{"formula": "free-standing Hf0.5Zr0.5O2 slab (parent phase: tetragonal P42/nmc, orientation: (101), cation layers: 5)", "case": "Miller indices referred to a 3.6 × 3.6 × 5.2 Å cell, alternating Hf and Zr planes, 3 H2O adsorbed per 45 Å² cell on each surface", "xc": "r2SCAN+rVV10", "remark": "not checked against measurements; it may have no barrier to the lower form; sensitive to the arrangement of H; only metastable", "mean d(cation–OH) for OH bonded to 2 cations on the face with higher E_vac [Å]": 2.22, "mean q_Bader of OH bound to 2 cations (face with higher E_vac) [e]": -0.71, "mean d(cation–OH) for OH bonded to 3 cations on the face with higher E_vac [Å]": 2.33, "mean q_Bader of OH bound to 3 cations (face with higher E_vac) [e]": -0.71, "⟨d(H2O–cation)⟩ for H2O bound to 1 cation (higher-vacuum-level surface) [Å]": 2.34, "mean Bader charge on H2O coordinated to 1 cation on the higher-vacuum-level side [e]": 0.00}